Relaxed structures from a DFT study of the Te vacancy at the Cd core of the 30° Shockley partial in CdTe (F-43m)

They can include metastable forms and reference structures, such as a clean host or a free molecule. Learned potentials proposed many of the starting structures, and made any amorphous part.

The defect in the perfect supercell (Cd288Te287), relaxed in r2SCAN:
575
Lattice="24.0947 -22.7167 0 24.0947 22.7167 0 0 0 18.5481" pbc="T T T"
Te 24.094 -19.877 0.002
Cd 26.775 -18.932 0.001
Te 18.738 -16.075 0.002
Te 26.766 -16.093 0
Cd 29.442 -15.153 0.001
Cd 21.419 -15.134 0.001
Te 13.385 -12.294 0
Te 21.412 -12.299 0
Te 29.435 -12.311 0.002
Cd 24.088 -11.357 0.001
Cd 32.107 -11.377 0.008
Cd 16.062 -11.348 0
Te 16.06 -8.512 0
Te 24.085 -8.519 0
Te 32.105 -8.529 0.002
Cd 10.711 -7.566 0
Cd 18.736 -7.567 0
Cd 26.758 -7.575 0.001
Te 10.71 -4.728 0
Te 18.736 -4.73 0
Te 26.757 -4.736 0
Cd 5.364 -3.784 -0.002
Cd 13.386 -3.783 0
Cd 21.411 -3.786 0.001
Cd 29.421 -3.781 0.003
Te 5.356 -0.946 0
Te 13.386 -0.944 0
Te 21.415 -0.947 0
Te 29.434 -0.946 0.004
Cd 0.011 0.004 -0.001
Cd 8.035 0 0
Cd 16.063 -0.002 0
Cd 24.089 -0.002 0.001
Cd 32.092 0.024 0.031
Te 8.031 2.839 0
Te 16.064 2.839 0
Te 24.096 2.837 0.001
Te 32.121 2.853 0.004
Te 40.159 2.863 0.002
Cd 10.709 3.779 0.001
Cd 18.742 3.777 -0.002
Cd 26.769 3.786 0.002
Cd 34.789 3.811 0.003
Cd 42.844 3.811 0.008
Te 10.708 6.623 0.002
Te 26.776 6.623 0
Te 34.802 6.641 0
Cd 13.385 7.558 -0.001
Cd 21.427 7.553 0.003
Cd 29.45 7.575 0.001
Cd 37.479 7.589 0.001
Te 21.432 10.397 0.005
Te 29.454 10.412 0
Cd 16.085 11.298 0.033
Cd 24.111 11.347 -0.001
Cd 32.129 11.365 0.001
Te 24.113 14.19 0.005
Te 32.13 14.202 0
Cd 26.793 15.143 0.003
Cd 21.479 18.928 0.033
Cd 34.777 -7.625 0.066
Te 42.865 -4.767 0.062
Cd 40.197 0.042 0.066
Te 16.105 14.178 0.063
Cd 37.127 -3.537 0.597
Cd 22.767 -18.918 2.321
Te 22.754 -16.084 2.319
Te 30.781 -16.096 2.319
Cd 17.403 -15.127 2.322
Cd 25.433 -15.143 2.32
Te 17.399 -12.294 2.319
Te 25.424 -12.305 2.319
Te 33.453 -12.318 2.321
Cd 20.076 -11.351 2.319
Cd 28.098 -11.365 2.322
Cd 12.047 -11.348 2.318
Te 12.047 -8.512 2.318
Te 20.073 -8.514 2.319
Te 28.095 -8.525 2.319
Cd 14.724 -7.566 2.318
Cd 22.748 -7.571 2.319
Cd 30.764 -7.584 2.328
Te 6.697 -4.73 2.317
Te 14.723 -4.728 2.318
Te 22.749 -4.733 2.319
Te 30.751 -4.743 2.324
Cd 9.374 -3.784 2.318
Cd 17.399 -3.784 2.318
Cd 25.421 -3.786 2.321
Cd 33.4 -3.788 2.348
Te 1.341 -0.945 2.318
Te 9.371 -0.945 2.318
Te 17.401 -0.946 2.318
Te 25.427 -0.948 2.32
Te 33.469 -0.95 2.319
Cd 4.022 0.002 2.318
Cd 12.048 -0.002 2.318
Cd 20.077 -0.003 2.318
Cd 28.096 0.003 2.326
Cd 44.221 0.026 2.326
Cd 36.121 0.061 2.347
Te 4.015 2.839 2.319
Te 12.047 2.838 2.319
Te 20.08 2.837 2.317
Te 28.11 2.839 2.32
Te 36.139 2.877 2.324
Te 44.179 2.854 2.321
Cd 6.693 3.78 2.319
Cd 14.724 3.777 2.318
Cd 22.757 3.778 2.32
Cd 30.779 3.797 2.326
Cd 38.822 3.813 2.328
Te 14.724 6.621 2.317
Te 22.763 6.618 2.321
Te 30.789 6.631 2.32
Te 38.819 6.643 2.319
Cd 17.408 7.539 2.322
Cd 9.362 7.554 2.32
Cd 25.439 7.567 2.319
Cd 33.462 7.583 2.321
Te 17.422 10.387 2.339
Te 25.442 10.407 2.319
Te 33.467 10.419 2.319
Cd 12.038 11.303 2.327
Cd 20.1 11.337 2.323
Cd 28.119 11.357 2.319
Te 20.097 14.185 2.329
Te 28.121 14.196 2.321
Cd 22.783 15.132 2.323
Cd 30.797 15.149 2.319
Te 22.785 17.973 2.339
Cd 25.466 18.935 2.322
Te 36.119 -8.557 2.354
Cd 38.77 -7.626 2.363
Te 38.865 -4.766 2.359
Cd 41.53 -3.723 2.363
Te 41.523 -0.913 2.354
Te 24.097 -19.874 4.638
Cd 26.776 -18.929 4.638
Te 18.739 -16.082 4.638
Te 26.768 -16.091 4.638
Cd 21.417 -15.136 4.638
Cd 29.445 -15.15 4.638
Te 13.384 -12.294 4.637
Te 21.412 -12.3 4.638
Te 29.441 -12.309 4.638
Cd 24.087 -11.357 4.638
Cd 32.115 -11.371 4.641
Cd 16.061 -11.348 4.638
Te 16.06 -8.512 4.637
Te 24.084 -8.519 4.637
Te 32.11 -8.527 4.641
Cd 10.712 -7.566 4.637
Cd 18.736 -7.567 4.637
Cd 26.757 -7.574 4.638
Te 10.71 -4.729 4.636
Te 18.735 -4.73 4.637
Te 26.759 -4.735 4.64
Te 34.804 -4.733 4.633
Te 42.853 -4.74 4.643
Cd 5.368 -3.784 4.638
Cd 13.386 -3.784 4.636
Cd 21.41 -3.786 4.636
Te 5.357 -0.946 4.636
Te 13.385 -0.945 4.637
Te 21.415 -0.948 4.637
Te 29.448 -0.946 4.638
Te 37.48 -0.948 4.633
Te 45.526 -0.945 4.644
Cd 0.019 0.007 4.64
Cd 8.036 -0.001 4.637
Cd 16.062 -0.003 4.636
Cd 24.089 -0.003 4.64
Cd 32.118 0.005 4.641
Te 8.031 2.839 4.637
Te 16.064 2.837 4.635
Te 24.096 2.836 4.638
Te 32.125 2.84 4.638
Te 40.158 2.857 4.641
Cd 10.709 3.778 4.638
Cd 18.742 3.772 4.638
Cd 26.769 3.785 4.638
Cd 42.841 3.802 4.641
Te 10.707 6.62 4.638
Te 18.749 6.614 4.64
Te 26.776 6.623 4.637
Te 34.802 6.638 4.64
Cd 13.386 7.551 4.64
Cd 21.425 7.559 4.638
Cd 29.45 7.575 4.64
Cd 37.477 7.589 4.638
Te 13.389 10.397 4.644
Te 21.431 10.402 4.641
Te 29.455 10.412 4.637
Cd 16.065 11.333 4.645
Cd 24.11 11.348 4.639
Cd 32.129 11.365 4.636
Te 16.076 14.183 4.643
Te 24.109 14.189 4.641
Te 32.131 14.202 4.637
Cd 18.755 15.134 4.642
Cd 26.787 15.143 4.638
Te 26.786 17.981 4.64
Cd 21.441 18.937 4.645
Cd 34.772 -7.573 4.666
Cd 29.426 -3.782 4.652
Cd 37.478 -3.785 4.678
Cd 40.147 0.03 4.666
Cd 34.791 3.806 4.652
Cd 22.765 -18.922 6.956
Te 22.754 -16.087 6.956
Te 30.784 -16.094 6.956
Cd 17.402 -15.132 6.956
Cd 25.431 -15.143 6.956
Te 17.398 -12.297 6.956
Te 25.426 -12.305 6.956
Te 33.459 -12.314 6.956
Cd 20.075 -11.352 6.956
Cd 28.101 -11.363 6.956
Cd 12.047 -11.348 6.956
Te 12.048 -8.512 6.956
Te 20.072 -8.515 6.956
Te 28.095 -8.523 6.956
Te 36.142 -8.531 6.956
Cd 14.724 -7.565 6.956
Cd 22.747 -7.571 6.955
Cd 30.763 -7.576 6.956
Cd 38.816 -7.595 6.955
Te 38.844 -4.75 6.955
Te 6.701 -4.731 6.955
Te 14.722 -4.728 6.956
Te 22.746 -4.733 6.956
Te 30.786 -4.737 6.956
Cd 9.377 -3.783 6.956
Cd 17.398 -3.784 6.956
Cd 25.417 -3.786 6.956
Cd 33.455 -3.782 6.957
Cd 41.516 -3.775 6.955
Te 1.349 -0.947 6.956
Te 9.371 -0.945 6.956
Te 17.399 -0.946 6.956
Te 25.433 -0.948 6.956
Te 33.465 -0.947 6.956
Te 41.506 -0.942 6.956
Cd 4.028 0.002 6.956
Cd 12.048 -0.003 6.956
Cd 20.076 -0.007 6.956
Cd 28.105 0.003 6.956
Cd 36.134 0.008 6.956
Cd 44.187 0.017 6.955
Te 4.017 2.84 6.956
Te 12.047 2.837 6.956
Te 20.082 2.833 6.956
Te 28.11 2.839 6.956
Te 36.144 2.842 6.956
Te 44.178 2.848 6.956
Cd 6.694 3.783 6.956
Cd 14.726 3.773 6.955
Cd 22.757 3.779 6.955
Cd 30.782 3.788 6.956
Cd 38.813 3.812 6.956
Te 14.729 6.615 6.955
Te 22.763 6.619 6.955
Te 30.79 6.625 6.956
Te 38.817 6.642 6.956
Cd 9.366 7.559 6.956
Cd 17.406 7.554 6.955
Cd 25.439 7.565 6.955
Cd 33.46 7.587 6.956
Te 17.413 10.399 6.955
Te 25.445 10.405 6.955
Te 33.465 10.421 6.956
Cd 12.037 11.339 6.955
Cd 20.091 11.345 6.955
Cd 28.12 11.358 6.955
Te 20.091 14.189 6.955
Te 28.12 14.196 6.955
Cd 22.773 15.138 6.955
Cd 30.796 15.148 6.956
Te 22.771 17.978 6.955
Cd 25.451 18.933 6.955
Cd 34.772 -7.572 9.246
Cd 37.479 -3.786 9.233
Cd 40.146 0.029 9.245
Te 24.097 -19.874 9.274
Cd 26.776 -18.929 9.273
Te 18.739 -16.082 9.274
Te 26.768 -16.091 9.274
Cd 21.417 -15.137 9.273
Cd 29.445 -15.15 9.273
Te 13.384 -12.294 9.274
Te 21.412 -12.3 9.274
Te 29.441 -12.309 9.274
Cd 24.087 -11.357 9.273
Cd 32.115 -11.37 9.27
Cd 16.061 -11.348 9.273
Te 16.06 -8.512 9.274
Te 24.084 -8.519 9.274
Te 32.111 -8.527 9.27
Cd 10.712 -7.566 9.274
Cd 18.736 -7.567 9.274
Cd 26.757 -7.574 9.273
Te 10.71 -4.729 9.275
Te 18.735 -4.73 9.274
Te 26.759 -4.735 9.272
Te 34.804 -4.733 9.28
Te 42.853 -4.74 9.267
Cd 5.369 -3.784 9.273
Cd 13.386 -3.784 9.275
Cd 21.41 -3.786 9.275
Cd 29.426 -3.782 9.26
Te 5.357 -0.946 9.276
Te 13.385 -0.945 9.274
Te 21.415 -0.948 9.274
Te 29.448 -0.946 9.274
Te 37.48 -0.948 9.279
Te 45.526 -0.945 9.267
Cd 0.019 0.007 9.271
Cd 8.036 -0.001 9.274
Cd 16.062 -0.003 9.275
Cd 24.089 -0.003 9.271
Cd 32.118 0.005 9.272
Te 8.031 2.839 9.274
Te 16.064 2.837 9.276
Te 24.096 2.836 9.274
Te 32.125 2.84 9.274
Te 40.158 2.857 9.27
Cd 10.709 3.778 9.273
Cd 18.743 3.772 9.273
Cd 26.769 3.785 9.273
Cd 34.791 3.806 9.26
Cd 42.841 3.802 9.27
Te 10.707 6.62 9.274
Te 18.749 6.614 9.27
Te 26.776 6.623 9.274
Te 34.802 6.638 9.272
Cd 13.386 7.551 9.271
Cd 21.425 7.559 9.273
Cd 29.45 7.575 9.271
Cd 37.477 7.589 9.273
Te 13.389 10.397 9.267
Te 21.431 10.402 9.269
Te 29.455 10.412 9.274
Cd 16.064 11.333 9.265
Cd 24.11 11.348 9.272
Cd 32.129 11.365 9.275
Te 16.076 14.183 9.267
Te 24.109 14.189 9.269
Te 32.131 14.202 9.274
Cd 18.755 15.134 9.268
Cd 26.787 15.142 9.273
Te 26.786 17.981 9.27
Cd 21.441 18.937 9.265
Cd 38.77 -7.625 11.547
Cd 41.53 -3.723 11.547
Cd 22.767 -18.918 11.591
Te 22.754 -16.084 11.592
Te 30.781 -16.096 11.592
Cd 17.403 -15.127 11.589
Cd 25.433 -15.143 11.592
Te 17.399 -12.294 11.592
Te 25.424 -12.305 11.592
Te 33.453 -12.318 11.59
Cd 20.076 -11.351 11.592
Cd 28.098 -11.365 11.589
Cd 12.047 -11.348 11.593
Te 36.12 -8.556 11.558
Te 12.047 -8.512 11.593
Te 20.073 -8.514 11.593
Te 28.095 -8.525 11.592
Cd 14.724 -7.566 11.593
Cd 22.748 -7.571 11.593
Cd 30.764 -7.584 11.584
Te 38.865 -4.766 11.553
Te 6.697 -4.73 11.594
Te 14.723 -4.728 11.593
Te 22.749 -4.733 11.592
Te 30.752 -4.743 11.588
Cd 9.374 -3.784 11.593
Cd 17.399 -3.784 11.593
Cd 25.421 -3.786 11.59
Cd 33.402 -3.789 11.566
Te 33.469 -0.95 11.594
Te 1.341 -0.945 11.594
Te 9.371 -0.945 11.593
Te 17.401 -0.945 11.593
Te 25.427 -0.948 11.591
Te 41.523 -0.913 11.558
Cd 4.022 0.002 11.593
Cd 12.048 -0.002 11.593
Cd 20.077 -0.003 11.593
Cd 28.096 0.003 11.586
Cd 44.221 0.026 11.585
Cd 36.122 0.061 11.565
Te 4.015 2.839 11.592
Te 12.047 2.838 11.592
Te 20.08 2.837 11.594
Te 28.11 2.839 11.592
Te 36.139 2.877 11.588
Te 44.179 2.854 11.59
Cd 6.693 3.78 11.592
Cd 14.724 3.777 11.593
Cd 22.757 3.778 11.591
Cd 30.779 3.797 11.586
Cd 38.822 3.813 11.584
Te 14.725 6.621 11.594
Te 22.763 6.618 11.59
Te 30.789 6.631 11.591
Te 38.819 6.643 11.592
Cd 17.408 7.539 11.588
Cd 9.362 7.554 11.591
Cd 25.439 7.567 11.592
Cd 33.462 7.583 11.59
Te 17.422 10.387 11.571
Te 25.442 10.407 11.592
Te 33.467 10.419 11.592
Cd 12.038 11.304 11.584
Cd 20.1 11.337 11.587
Cd 28.119 11.357 11.592
Te 20.097 14.185 11.581
Te 28.121 14.196 11.59
Cd 22.783 15.131 11.587
Cd 30.797 15.148 11.592
Te 22.786 17.973 11.571
Cd 25.466 18.936 11.588
Cd 37.131 -3.539 13.32
Cd 34.777 -7.625 13.845
Te 42.867 -4.767 13.848
Cd 40.197 0.043 13.845
Te 16.106 14.178 13.848
Te 24.094 -19.877 13.91
Cd 26.775 -18.931 13.91
Te 18.738 -16.075 13.91
Te 26.766 -16.093 13.911
Cd 29.442 -15.153 13.91
Cd 21.419 -15.134 13.91
Te 13.385 -12.294 13.911
Te 21.412 -12.299 13.911
Te 29.434 -12.311 13.91
Cd 24.088 -11.357 13.911
Cd 32.107 -11.377 13.903
Cd 16.062 -11.348 13.911
Te 16.06 -8.512 13.911
Te 24.085 -8.519 13.911
Te 32.105 -8.53 13.91
Cd 10.711 -7.566 13.911
Cd 18.736 -7.567 13.911
Cd 26.758 -7.575 13.91
Te 34.733 -4.765 13.924
Te 10.71 -4.729 13.912
Te 18.736 -4.73 13.911
Te 26.757 -4.736 13.912
Cd 5.364 -3.784 13.912
Cd 13.386 -3.783 13.911
Cd 21.411 -3.786 13.91
Cd 29.421 -3.781 13.909
Te 45.512 -0.95 13.916
Te 5.356 -0.946 13.911
Te 13.386 -0.944 13.912
Te 21.415 -0.947 13.911
Te 29.435 -0.946 13.908
Te 37.486 -0.868 13.923
Cd 0.011 0.004 13.912
Cd 8.035 0 13.911
Cd 16.063 -0.002 13.911
Cd 24.089 -0.002 13.911
Cd 32.092 0.024 13.88
Te 8.031 2.839 13.911
Te 16.064 2.839 13.911
Te 24.096 2.837 13.911
Te 32.121 2.852 13.908
Te 40.159 2.863 13.91
Cd 10.709 3.779 13.911
Cd 18.741 3.777 13.912
Cd 26.769 3.786 13.909
Cd 34.789 3.811 13.909
Cd 42.844 3.811 13.903
Te 10.708 6.623 13.91
Te 18.745 6.62 13.913
Te 26.776 6.623 13.911
Te 34.802 6.641 13.912
Cd 13.386 7.558 13.912
Cd 21.427 7.553 13.908
Cd 29.45 7.575 13.911
Cd 37.479 7.588 13.91
Te 13.389 10.411 13.915
Te 21.432 10.397 13.905
Te 29.454 10.412 13.911
Cd 16.086 11.298 13.877
Cd 24.111 11.347 13.911
Cd 32.129 11.365 13.91
Te 24.113 14.19 13.905
Te 32.13 14.202 13.911
Cd 18.816 15.09 13.929
Cd 26.793 15.143 13.908
Te 26.779 17.982 13.913
Cd 21.481 18.928 13.877
Cd 22.777 -18.913 16.23
Te 22.755 -16.08 16.23
Te 30.777 -16.099 16.23
Cd 17.402 -15.129 16.23
Cd 25.434 -15.14 16.23
Te 17.398 -12.295 16.23
Te 25.426 -12.303 16.23
Te 33.433 -12.326 16.23
Cd 20.075 -11.351 16.23
Cd 28.1 -11.363 16.23
Cd 12.047 -11.348 16.23
Te 12.048 -8.512 16.23
Te 20.073 -8.515 16.23
Te 28.099 -8.522 16.23
Te 36.066 -8.537 16.23
Cd 38.819 -8.324 16.229
Cd 14.724 -7.565 16.23
Cd 22.748 -7.571 16.23
Cd 30.766 -7.579 16.23
Te 6.698 -4.731 16.23
Te 14.723 -4.728 16.23
Te 22.747 -4.733 16.23
Te 30.764 -4.738 16.23
Cd 9.375 -3.783 16.23
Cd 17.399 -3.784 16.23
Cd 25.418 -3.785 16.23
Cd 33.397 -3.723 16.229
Cd 42.2 -3.538 16.229
Te 1.34 -0.948 16.23
Te 9.371 -0.944 16.23
Te 17.401 -0.945 16.23
Te 25.428 -0.948 16.23
Te 33.417 -0.913 16.23
Te 41.486 -0.871 16.23
Cd 4.022 0 16.23
Cd 12.048 -0.001 16.23
Cd 20.077 -0.004 16.23
Cd 28.098 0.006 16.23
Cd 36.059 0.043 16.229
Cd 44.212 0.06 16.23
Te 4.012 2.837 16.23
Te 12.047 2.84 16.23
Te 20.081 2.836 16.23
Te 28.108 2.841 16.23
Te 36.139 2.864 16.23
Te 44.18 2.876 16.23
Cd 6.691 3.777 16.23
Cd 14.725 3.777 16.23
Cd 22.758 3.779 16.23
Cd 30.777 3.795 16.23
Cd 38.818 3.81 16.23
Te 14.726 6.623 16.23
Te 22.762 6.619 16.229
Te 30.789 6.63 16.23
Te 38.818 6.639 16.23
Cd 9.361 7.543 16.23
Cd 17.404 7.557 16.229
Cd 25.439 7.565 16.23
Cd 33.461 7.587 16.23
Te 17.403 10.41 16.229
Te 25.444 10.406 16.229
Te 33.466 10.421 16.23
Cd 12.004 11.3 16.23
Cd 20.098 11.304 16.229
Cd 28.121 11.358 16.23
Te 20.132 14.16 16.229
Te 28.119 14.196 16.23
Cd 22.813 15.145 16.229
Cd 30.796 15.147 16.23
Te 22.757 17.983 16.229
Cd 25.447 18.932 16.23
Te 34.73 -4.765 18.538
Te 45.512 -0.95 18.543
Te 37.486 -0.868 18.538
Te 18.745 6.62 18.546
Te 13.389 10.411 18.544
Cd 18.816 15.09 18.529
Te 26.779 17.982 18.546
